DFT results

When BaAgAlF6 (P312, trigonal) (pressure: 1.5 GPa) is calculated with evGW0@r2SCAN, the theoretical band gap is 7.16 eV.